First-principles data

r2SCAN on HSE06 geometries run on bixbyite diindium trioxide [Ia-3, #206], Ag_In, charge -1, spin 1/2, on the In site with 6 O at a mean 2.19 Å, about C2 symmetry, nucleus: Ag with 6 O at 2.12 to 2.52 Å, part of the defect and with the most spin finished: Voronoi spin population of the atom = 0.465 electrons
PBEsol on HSE06 geometries run on HfO2 [Pca21], N on O's site next to N on O's site, charge +1, spin 1/2, on the O site with 3 Hf at a mean 2.10 Å and the O site with 3 Hf at a mean 2.10 Å, about C1 symmetry, nucleus: N with 1 N at 1.37 Å and 2 Hf at 2.05 to 2.16 Å, part of the defect and with the most spin (remark: the electron may be partly the host's own) finished: ¹⁴N Fermi contact hyperfine constant = 11.9 MHz, nitrogen-14 anisotropic hyperfine parameter (A∥ − a)/2 = 25.1 MHz, CQ(¹⁴N) = -4.27 MHz, Voronoi spin population of the atom = 0.511 electrons
rev-vdW-DF2 run on (101) surface of α-cristobalite SiO2 with 4.9 Q³ silanols/nm², band of the skeletal bend at C bonded to three C and Hf (mixed with the skeletal bend at Hf bonded to six C and two O; skeletal bend at CH bonded to two C and Hf; the lower in wavenumber of 2 such; one mode per cell) at the reacting site after the step O-H* + Hf(MeCp)2Me(OMe) → O-Hf(MeCp)Me(OMe)* + MeCpH, 1.6 nm² per periodic cell (remark: not checked against measurements; the product may have lower forms) finished: IIR per cell (E ⊥ surface) = 0.0 km/mol
HSE06 (relaxed in HSE06) + transition-state theory with r2SCAN prefactors run on interstitial molecular O2 in amorphous indium gallium oxide (In:Ga = 1:5), sites beside voids, averaged (remark: a learned potential made the glass; not checked against measurements; only 4 of 8 sites gave a value; it may sooner change its charge at most sites; a lower hop is often missed; one hop doesn't show how mobile it is) finished: log₁₀(k/s⁻¹) of the lowest-barrier O2 migration hop at 100 °C, q = 0 = -15.3, log₁₀(k/s⁻¹) of the lowest-barrier O2 migration hop at 250 °C, q = 0 = -7.4, log₁₀(k/s⁻¹) of the lowest-barrier O2 migration hop at 400 °C, q = 0 = -3.0
HSE06 on r2SCAN+rVV10 geometries run on Al0.67Sc0.33N:Si,C (rock salt, Si cation fraction 4.17%, C anion fraction 4.17%), no applied stress, one SQS realization with cell contents Al30Sc16Si2C2N46 (remark: this method missed its lab check) finished: theoretical bandgap energy (counting any defect levels) = 2.4 eV
r2SCAN+rVV10 run on amorphous InGaZnO4 surface with 6.9 OH groups per nm², band of the O-H stretch of hydrogen-bonded OH bonded to Ga and In (the lower in wavenumber of 2 such; one mode per cell) at the reacting site before the step O-H* + O-WF5* → (O)2WF4* + HF (earlier: WF6 binds at O-H and loses F as HF), 1.2 nm² per periodic cell (remark: such values missed their lab check in r2SCAN+rVV10; one small patch, and a learned potential made the glass; rough for a hydrogen-bonded group) finished: anharmonicity-corrected wavenumber (Morse model) = 2984 1/cm
r2SCAN on r2SCAN+rVV10 geometries run on bare Rh(111), W atom (in F5W; bonded to 5 F, and to Rh of the surface) of the adsorbed product of the step WF6 → WF5* + F*, coverage 1.01 per nm² (remark: the product may have lower forms) finished: ground-state partial charge on W from Bader analysis = 2.86 e, Q_Bader of W (final state, incl. core-hole charge) = 2.47 e, ΔN_Bader of the adsorbate (core-hole state minus ground state, overestimates charge transfer) = 1.19
HSE06 run on interstitial In near the interface of amorphous HfO2 on amorphous InGaZn4O7, 0.4 Å into the amorphous HfO2 from interface 1, bonded to 4 O at charge +3, bonded to 3 O at charge +1 (remark: one site in one model; the defect moves or rebonds away from this site) finished: net spin moment of the cell at charge +1 = 0.00 μ_B, closest-neighbor bond length of the In atom, to O, charge state +1 = 2.136 Å, q_IAO(In), charge state +1 = 0.33 e
DD-PBE0 on HSE06 geometries run on 3C-carborundum [F-43m, #216], B_C-B_Si, 3C polytype, charge +1, spin 1/2, about Cs symmetry, nucleus: Si with 3 C at 1.87 to 1.90 Å and 1 B at 1.93 Å, 1.93 Å from the atom with the most spin (remark: probably depends on the cell's size; the isotropic part lacks core polarization) finished: ²⁹Si Fermi contact term = 14.9 MHz, anisotropic part b of the silicon-29 hyperfine interaction (where A∥ = a + 2b) = 0.57 MHz
r2SCAN ΔSCF run on hexagonal lanthanum sesquioxide [P-3m1, #164], N_O-Si_La, charge -2, on the O site with 6 La at 2.73 Å, atom: O with 1 Si at 1.76 Å and 3 La at 2.51 to 2.71 Å, 1.8 Å from the defect (remark: such values missed their lab check) finished: O 1s BE shift referenced to the same crystallographic site in the pristine host = 0.29 eV, O 1s core-level binding energy shift relative to the average over O sites in the perfect crystal = 0.43 eV, initial-state component of the oxygen 1s XPS chemical shift, referenced to the same crystallographic site in the defect-free host = 0.20 eV, final-state term of the O 1s CLS (referenced to the equivalent site in the defect-free bulk) = 0.09 eV
r2SCAN on HSE06 geometries run on monoclinic zirconium(IV) oxide [P2_1/c, #14], C_O-Mg_Zr, charge +1, spin 1/2, on the O site with 3 Zr at a mean 2.09 Å, about C1 symmetry, nucleus: Zr with 6 O at 2.02 to 2.33 Å and 1 C at 2.36 Å, 2.36 Å from the atom with the most spin (remark: this charge is never the stable one; the isotropic part lacks core polarization; in a test radical the isotropic part was over 25% off the all-electron value) finished: anisotropic component (A∥ − A_iso)/2 of the ⁹¹Zr hyperfine tensor = -6.19 MHz
ωB97M-V//ωB97X-D3(BJ) run on gas-phase dissociative ionization e⁻ + MnCp(CO)2(N2) → Mn(CO)2(N2)⁺ + Cp + 2 e⁻ finished: minimum energy thermochemically required for the reaction at 0 K = 10.25 eV
r2SCAN run on amorphous In-Ga oxide (In:Ga = 2:1), O atom (bonded to 3 In; 2.72 Å from the defect) at an O vacancy with one H 4.3 Å away (charge -1; as H on metal; the missing O was bonded to 2 In and 1 Ga; the metals nearest to the vacant site are In at 1.8 Å, In at 2.0 Å, In at 2.2 Å, In at 2.3 Å and In at 3.8 Å) (remark: such values missed their lab check; a learned potential made the glass; it may ionize in a larger cell; metals trap two of the electrons, and in HSE06 such forms are almost never as stable as charge +1) finished: electric quadrupole coupling constant C_Q of the O-17 nucleus = 5.95 MHz, EFG tensor asymmetry = 0.43
r2SCAN-D4/SMD//B3LYP-D4 run on H2O2/HF-mediated oxidation of the Ge-Ge bond of Ge(GeH3)2(OH)-GeH3 (cluster model for Ge) in water, nonconcerted oxidation, 3 additional explicit H₂O, 1 M preformed etchant complex (remark: this method missed its lab check; ωB97M-V's barriers for Ge and SiGe are far above those from measured etch rates) finished: Gibbs free energy barrier at 25 °C (largest rise from the reactants or any preceding minimum) = 98.8 kJ mol⁻¹, log10 of the reaction rate per bond in 1/s from the Eyring equation at 25 °C with the preassociated etchant complex at 1 M = -4.5
r2SCAN+rVV10//rev-vdW-DF2 run on SiH4 on Cl-precovered Mo(321) (7.2 Cl/nm²), slab cell with a surface area of 1.11 nm² (remark: the same calculation in rev-vdW-DF2 missed its lab check on clean surfaces; an adsorbed state may be short-lived; it may split as it lands) finished: chemisorption or physisorption energy (negative if bound) = -1.12 eV
PBEsol on r2SCAN geometries run on TiC (titanium(IV) carbide) [Fm-3m, #225], vacancy-assisted bismuth migration, C-site substitutional–vacancy pair, vacancy also on the C site (remark: the same calculation in r2SCAN missed its lab check) finished: diffusion activation energy at constant vacancy concentration = 2.99 eV
HSE06 run on α-aluminum(III) oxide, C_Al-F_O, charge +1, spin 1/2, about C1 symmetry, nucleus: Al with 6 O at 1.76 to 2.17 Å, 3.14 Å from the atom with the most spin (remark: the isotropic part lacks core polarization) finished: isotropic ²⁷Al HFCC = 13.2 MHz, ²⁷Al dipolar hyperfine coupling b (A∥ = a_iso + 2b) = 1.36 MHz
RPBE on rescaled rev-vdW-DF2 geometries run on inward diffusion of S at the ferromagnetic Ni(100) surface, 1.8 S atoms/nm², from its most stable site on the surface to that 2.15 to 4.3 Å deep (remark: not checked against measurements; the saddle leads to a state with a displaced host atom) finished: overall energy barrier without zero-point correction = 4.00 eV
DD-PBE0 on HSE06 geometries run on diamond (carbon), W_C, charge -1, spin 1/2, about D2d symmetry, nucleus: C with 4 C at 1.52 to 1.54 Å, 5.06 Å from the atom with the most spin, mean of 4 alike finished: ¹³C Fermi contact term a = 3.58 MHz, dipolar ¹³C hyperfine coupling constant T (A∥ = a_iso + 2T) = 0.15 MHz, Voronoi spin population of the atom = 0.002 electrons
optB88-vdW//rev-vdW-DF2 run on the reaction Ru(acac)2(CO)2* → Ru(CH3C(O)CHC(CH2)O)(acac)(CO)2* + H* on Ru(10-15) precovered with 8.9 H per nm², 1.69 nm² cell, acac: acetylacetonate (remark: the same calculation in rev-vdW-DF2 missed its lab check on clean surfaces' barriers) finished: barrier height from the adsorbed reactant to the transition state = 0.82 eV
r2SCAN run on TaSi2 (tantalum disilicide) [P6_222, #180], vacancy-assisted potassium migration, Si-site substitutional–vacancy pair, vacancy also on the Si site finished: Bader charge on K in the most stable configuration = 0.49 e, local magnetic moment on K in the most stable configuration = 0 μ_B, relaxation volume Ω_rel of the lowest-energy state = 9.8 Å³, shortest K-Ta distance in the lowest-energy state = 2.57 Å, shortest K-Si distance in the lowest-energy state = 2.78 Å
RPBE run on one adsorbed tantalum atom at a step with a triangular microfacet (B type) on the (111) surface of iridium (remark: the same calculation in r2SCAN+rVV10 missed its lab check on metal adatoms) finished: adsorption energy at the base of the step, with respect to an isolated atom (negative means binding) = -8.363 eV
PBE0-D3(BJ)/SMD//B3LYP-D4 run on aqueous cleavage of the Si-C bond of Si(OH)2-CH2 in the ring Si(OH)2CH2(SiH2CH2) (a cluster model of SiC or SiCO) by water, microsolvated by 3 additional waters, in pure water, direct adduct-free channel (remark: this method missed its lab check) finished: complexation free energy at 25 °C (reactant complex minus separated reactants) = 10.2 kJ mol⁻¹, ΔG‡ (separated-reactant reference), TS with Si-O formation, Si-C cleavage, 4 H transfers, 25 °C = 119.4 kJ mol⁻¹, ΔG(separated reactants → product complex) at 25 °C = -140.2 kJ mol⁻¹
r2SCAN+rVV10 run on Cl2 adsorbed on Si(111), with one Cl on each top Si atom, coverage 0.87 per nm², intact (remark: not checked against measurements) finished: E_slab+ads − E_slab − E_ads,free = -0.17 eV